Calculated properties

* amorphous In-Zn oxide (In:Zn = 1:1), O atom (bonded to 3 In and 1 Zn; 3.58 Å from the defect) at interstitial H (charge +1; as a hydroxyl; nearest metals Zn at 2.5 Å, Zn at 2.6 Å, Zn at 2.6 Å, Zn at 2.7 Å and Zn at 2.7 Å): HSE06 on r2SCAN geometries (remark: such values missed their lab check; a learned potential made the glass; the structure isn't a minimum in HSE06; includes a lasting rearrangement of the glass) ¹⁷O NMR quadrupolar coupling parameter C_Q 1.66 MHz
* oxygen vacancy near the a-HfO2/a-Al2O3 interface, 0.9 Å into the amorphous Al2O3 from interface 1, total charge 0, reaction: the O vacancy + H2 → 2 H on its cations: r2SCAN + harmonic transition-state theory (remark: one path at one site in one model; only H's modes are counted; no tunnelling; not checked against measurements) k_H/k_D for the forward reaction at 125 °C 3.6, k_H/k_D for the forward reaction at 400 °C 2.5
* La-substituted Al0.67Sc0.33N in the layered hexagonal phase, kept flat, with La at 8.33% cation-site occupancy, no applied stress, one SQS realization with cell contents Al28Sc16La4N48: DFT (LDA) (remark: not checked against measurements) a lattice parameter 3.498 Å, c lattice parameter 4.338 Å
* a-InGaZnO4 model prepared by cooling at 270 K/ps, O atom (bonded to 3 In; 2.09 Å from the defect) at an O vacancy holding two H (charge +2; as one H on metal and a hydroxyl; the missing O was bonded to 1 In, 1 Ga and 2 Zn; nearest metals Ga at 1.8 Å, Zn at 2.1 Å, In at 2.3 Å, Zn at 2.5 Å and Zn at 3.3 Å): DFT (r2SCAN) (remark: such values missed their lab check; a learned potential made the glass) ¹⁷O NMR quadrupolar coupling parameter C_Q 4.40 MHz, quadrupolar asymmetry parameter η_Q 0.38
* H-covered Ge(110) surface, apart from the reacting sites, reaction GeH3CH3(g) → GeH2CH3* + H* (dissociative adsorption) at two bonded surface atoms (bare Ge and bare Ge), periodic surface cell, 1.36 nm²: HSE06-D3(BJ)//r2SCAN+rVV10 (remark: r2SCAN+rVV10 missed its lab check on barriers) activation barrier from the adsorbed state 0.79 eV, ΔE_TS with reactants at infinite separation as reference 0.20 eV, reverse activation barrier E_a(rev) 2.07 eV, maximum uphill energy along the reaction pathway, from any state to any later one 0.79 eV
* the aqueous cleavage of the Ge-Te bond of GeH2(OH)-TeGeH3 (a cluster model of GeTe) by acid hydrolysis with H3O⁺, 3 further explicit waters, etchant at 1 mol/L, direct path with no adduct: ωB97M-V/SMD//B3LYP-D4 (remark: this method missed its lab check; probably too high, as the hydronium must stay beside the bond) G_rel of the reactant complex (RC) at 25 °C, with the infinitely separated reactants set to zero 22.1 kJ/mol, Gibbs energy of the first transition state relative to the separated reactants (3 H transfers, 25 °C) 106.5 kJ/mol, relative Gibbs energy of the intermediate (bond unbroken, 25 °C, separated reactants = 0) 93.2 kJ/mol, Gibbs energy of the second transition state relative to the separated reactants (Ge-O forms and Ge-Te breaks, 25 °C) 98.0 kJ/mol, ΔG_PC relative to isolated reactants (T = 25 °C) 55.5 kJ/mol
* gaseous 2-C5F8⁺, doublet, cation of: octafluoro-2-pentyne: ωB97X-D3(BJ) minimum stockholder (Hirshfeld) spin population at an individual C atom 0.00, maximum Hirshfeld spin population ρ_s(C) 0.25
* isolated P⁰–Xe⁰ atom pair, spin-polarized (unrestricted), lowest state found: scalar-relativistic ωB97M-V (remark: unlike r2SCAN's) net number of unpaired electrons at 2.6 Å 1
* a-SiO2 (4.1 OH/nm²), etch step (*O)3SiF + Cl2(g) → (*O)2SiClF + *OCl (Cl2 breaking the Si-O back bond), Si site with initial bond lengths Si-F 1.58 Å and Si-O 1.60, 1.61, 1.63 Å, breaking the 1.63 Å bond, 1.45 nm² cell: HSE06-D3(BJ)//r2SCAN+rVV10 with a CCSD(T) cluster correction (remark: r2SCAN+rVV10 missed its lab check on barriers; a lower path may exist; one patch of a glass that a learned potential made; one site of one small amorphous model; the reference surface relaxed to a lower form; the surface is metastable, as it has a lower form) energy barrier from the adsorbed reactants to the transition state 3.85 eV, saddle-point energy relative to the separated-reactant asymptote 3.41 eV, backward barrier 2.69 eV, largest energy rise from any state to a later one on the reaction profile (overall barrier) 3.85 eV
* the D022 Al3Nb(112) / 7.3 O atoms per nm² / D022 Al3Nb(112) junction, listed from the bottom up, close-packed rows parallel, the two leads aligned: PBEsol + Landauer transport (remark: the same calculation in r2SCAN missed its lab check on sharp joins of pure metals; an idealized interface; sensitive to the cell, as the crystal has few channels; its magnetic state is unsure) AR 11.0 fΩ m², R̄ 54.3 %, G/A (Landauer) 0.04931 ×10¹⁵ S/m²
* (1 1 -2 12)[1-100] STGB in hcp Ru: DFT (r2SCAN) closest Ru-Ru approach 2.43 Å
* diamond cubic Si, Pt substitutional (Pt(Si)), charge-state-specific ground-state geometry: DD-r2SCAN principal value of the isotropic elastic dipole tensor, P, for q = +2 and E_F = E_VBM (positive = expansive) -0.5 eV
* reaction Al(CH3CH(CH2)CH3)2(Cp)* → Al(CH3CH(CH2)CH3)2* + (Cp)* on Al-terminated θ-CuAl2(001): harmonic transition-state theory on RPBE//rev-vdW-DF2 (remark: an earlier saddle may be higher; no saddle was found on the path; the reactant is unbound in this method, so this means little) log10 of the forward rate constant in s⁻¹ at 200 °C 13.0, log10 of the forward rate constant in s⁻¹ at 300 °C 13.1, log10 of the forward rate constant in s⁻¹ at 400 °C 13.1
* Al substituting for one Ni atom 5.2 Å beneath the (100) surface of ferromagnetic Ni: r2SCAN+rVV10 on rescaled rev-vdW-DF2 geometries (remark: the same calculation in rev-vdW-DF2 missed its lab check on pure metals) formation energy of substitutional Al on the Ni site, referenced to solid Al and ferromagnetic solid Ni -1.49 eV
* gas-phase reaction Ni(MeCp)2 + H2 → Ni(MeCp)H + MeCpH: ωB97M(2)//PBE0-D3(BJ) (remark: not checked against measurements) heat of reaction at 298 K (ΔH, negative if exothermic) 186.6 kJ/mol
* gas-phase reaction ZrF4 + NH3 → ZrF3(NH2) + HF: ωB97M-V//PBE0-D3(BJ) (remark: not checked against measurements) heat of reaction at 298 K (ΔH, negative if exothermic) 111.7 kJ/mol, ΔG_rxn at 298 K and 1 bar 102 kJ/mol, ΔG_rxn at 500 K and 1 bar 96 kJ/mol, ΔG_rxn at 700 K and 1 bar 89 kJ/mol